First-principles data

CaZn in Cmcm | DFT-r2SCAN | magnetic moment: 0.00 μB per atom